DFT results

PBEsol ΔSCF on r²SCAN+rVV10 geometries predicts that a surface Hf atom (bonded to 6 O, and to O of the adsorbate; 1.8 Å below the adsorbate-free surface's top heavy atom; one of 2 alike) beside reacted acetylacetone (enol) (split into C5H7O2 (on Hf) and H (on O)) on hydroxylated monoclinic HfO2(-111), with 2.3 terminal OH and 2.3 bridging OH per nm² (coverage 0.76 per nm²) (remark: its lab check passed, but had no case like this; other products may be lower; less sure for a transition metal in a compound) has a XPS chemical shift of Hf 4f7/2 from the substrate component of 0.12 eV. r²SCAN ΔSCF on r²SCAN+rVV10 geometries predicts that a Hf atom (in C9H24HfN3; bonded to 3 N, and to 3 O of the surface) of the adsorbed product of the step Hf(NEtMe)4 → Hf(NEtMe)3* + NEtMe* on Al2O3(0001) (α phase, clean surface) (0.73 nm⁻² coverage) (remark: not checked against measurements; the product may have lower forms; less sure, as electrons probably drifted into a level that the hole pulls down; less sure for a transition metal in a compound) has a ΔBE(Hf 4f7/2) vs. Hf bonded to 4 N in Hf(NEtMe)4(g) of 1.52 eV and a final-state (screening) part of the Hf 4f7/2 shift (relative to Hf bonded to 4 N in gaseous Hf(NEtMe)4) of -0.70 eV. PBEsol ΔSCF on r²SCAN+rVV10 geometries gives a Hf atom (in C3H7Cl2HfO; bonded to O and 2 Cl, and to 2 O of the surface) of the adsorbed product of the step O-HfCl3* + iPrOH → O-HfCl2(OiPr)* + HCl (earlier: HfCl4 binds at O-H and loses Cl as HCl) on low-cristobalite SiO2 (101) facet terminated by single silanols at 4.9/nm² (0.61 nm⁻² coverage) (remark: not checked against measurements; the product may have lower forms; less sure for a transition metal in a compound) an E_B(Hf 4f7/2) − E_B(Hf 4f7/2 of Hf bonded to 4 Cl in gas-phase HfCl4) of -1.58 eV. HSE06 ΔSCF on r²SCAN+rVV10 geometries predicts that a Hf atom (bonded to 4 Cl, and to 2 F of the surface) of intact adsorbed HfCl4 on AlN(0001), with three F for every four top Al atoms (coverage 1.00 per nm²) (remark: not checked against measurements; the slab has an unscreened polarization field; a bond of the surface opens; less sure for a transition metal in a compound) has an E_B(Hf 4f7/2) − E_B(Hf 4f7/2 of Hf bonded to 4 Cl in gas-phase HfCl4) of -0.24 eV. r²SCAN ΔSCF on r²SCAN+rVV10 geometries gives a Hf atom (in Cl2Hf; bonded to 2 Cl, and to N of the surface) of the adsorbed product of the step HfCl3* → HfCl2* + Cl* (earlier: HfCl4 dissociates at its bond to Cl) on bare TiN(100) (coverage 0.86 per nm²) (remark: not checked against measurements; the product may have lower forms; less sure for a transition metal in a compound) a Hf 4f7/2 binding energy shift relative to Hf bonded to 4 Cl in gas-phase HfCl4, with the work function of the adsorbate-free surface added of -6.42 eV, a hafnium 4f7/2 chemical shift (initial-state part, relative to hafnium bonded to 4 Cl in HfCl4 vapour, after adding the work function of the surface without adsorbates) of -3.22 eV and a Hf 4f7/2 binding-energy shift due to final-state effects, relative to hafnium bonded to 4 chlorine atoms in gaseous HfCl4, after adding the work function of the surface without adsorbates of -3.20 eV. RPBE ΔSCF on r²SCAN+rVV10 geometries predicts that a Hf atom (bonded to O and 11 C) of gaseous methoxo(methyl)bis(methylcyclopentadienyl)hafnium (Hf(MeCp)2Me(OMe)) (free gas-phase molecule) (remark: its lab check passed, but lacked some of these elements; less sure for a transition metal in a compound) has an E_B(Hf 4f7/2) − E_B(Hf 4f7/2 of Hf bonded to 4 Cl in gas-phase HfCl4) of -3.30 eV. r²SCAN ΔSCF on r²SCAN+rVV10 geometries predicts that a Hf atom (in Cl3Hf; bonded to 3 Cl, and to O of the surface) of the adsorbed product of the step O-H* + HfCl4 → O-HfCl3* + HCl on β-Si3N4 (0001) facet functionalized with OH at 6.0/nm² and NH at 6.0/nm² (0.67 nm⁻² coverage) (remark: not checked against measurements; the surface is metastable, as it has a lower form; the product may have lower forms; less sure, as electrons probably drifted into a level that the hole pulls down; less sure for a transition metal in a compound) has an E_B(Hf 4f7/2) − E_B(Hf 4f7/2 of Hf bonded to 4 Cl in gas-phase HfCl4) of -0.87 eV and a screening term in ΔE_B(Hf 4f7/2) relative to Hf bound to 4 Cl in HfCl4(g) of -0.85 eV. RPBE ΔSCF on r²SCAN+rVV10 geometries gives a Hf atom (bonded to 4 I, and to 4 Cu of the surface) of intact adsorbed HfI4 on bare Cu(111) (coverage 1.14 per nm²) (remark: not checked against measurements; less sure for a transition metal in a compound) a Hf 4f7/2 binding energy shift relative to Hf bonded to 4 I in gas-phase HfI4, with the work function of the adsorbate-free surface added of -2.63 eV. PBEsol ΔSCF on r²SCAN+rVV10 geometries predicts that a Hf atom (in C6H18HfN3; bonded to 3 N, and to O of the surface) of the adsorbed product of the step O-H* + Hf(NMe2)4 → O-Hf(NMe2)3* + HNMe2 on Si0.5Ge0.5(100), with OH on each dimer's Si and H on its Ge, on alternate sides of the row (coverage 0.82 per nm²) (remark: not checked against measurements; one random arrangement of the alloy; the product may have lower forms; less sure for a transition metal in a compound) has a Hf 4f7/2 binding energy shift relative to Hf bonded to 4 N in gas-phase Hf(NMe2)4 of -0.49 eV. PBEsol ΔSCF on r²SCAN+rVV10 geometries gives a Hf atom (bonded to 4 O, and to 3 O of the surface) of intact adsorbed Hf(OMe)4 on 4H-SiC(0001) with a monolayer of OH (one on each top Si site) (1.02 nm⁻² coverage) (remark: not checked against measurements; an idealized termination; less sure for a transition metal in a compound) a core-level Hf 4f7/2 binding-energy shift (relative to Hf bonded to 4 O in gaseous Hf(OMe)4) of -0.58 eV. PBEsol ΔSCF on r²SCAN+rVV10 geometries gives a Hf atom (in C6H18HfN3; bonded to 3 N, and to 3 O of the surface) of the adsorbed product of the step O-H* + Hf(NMe2)4 → O-Hf(NMe2)3* + HNMe2 on hydroxylated hexagonal La2O3(0001) (10.0 OH/nm²) (0.83 nm⁻² coverage) (remark: not checked against measurements; one of several forms of this termination; the surface is metastable, as it has a lower form; the product may have lower forms; a little less sure, as it converged slowly; less sure for a transition metal in a compound) a Hf 4f7/2 binding energy shift relative to Hf bonded to 4 N in gas-phase Hf(NMe2)4 of -1.56 eV. r²SCAN ΔSCF on r²SCAN+rVV10 geometries predicts that a Hf atom (bonded to 4 N, and to 2 O of the surface) of intact adsorbed Hf(NMe2)4 on (110) surface of molybdenum with a 2×1 superstructure of oxygen in threefold hollows at half-monolayer coverage (0.89 nm⁻² coverage) (remark: not checked against measurements; partly dissociated, with a bond stretched by over 18%; at best metastable, as a reacted form is lower; less sure for a transition metal in a compound) has a core-level Hf 4f7/2 binding-energy shift (relative to Hf bonded to 4 N in gaseous Hf(NMe2)4, after adding the adsorbate-free surface's work function) of 0.82 eV, an initial-state part of the Hf 4f7/2 shift (relative to Hf bonded to 4 N in gaseous Hf(NMe2)4, after adding the adsorbate-free surface's work function) of 2.55 eV and a final-state (screening) part of the Hf 4f7/2 shift (relative to Hf bonded to 4 N in gaseous Hf(NMe2)4, after adding the adsorbate-free surface's work function) of -1.73 eV. RPBE ΔSCF on r²SCAN+rVV10 geometries predicts that a Hf atom (in C8H23HfN4; bonded to 4 N) of reacted Hf(NMe2)4 (split into C8H23HfN4 (on W) and H (on W)) on uncovered (110) face of tungsten (0.88 nm⁻² coverage) (remark: not checked against measurements; other products may be lower; less sure for a transition metal in a compound) has a core-level Hf 4f7/2 binding-energy shift (relative to Hf bonded to 4 N in gaseous Hf(NMe2)4, after adding the adsorbate-free surface's work function) of -0.27 eV.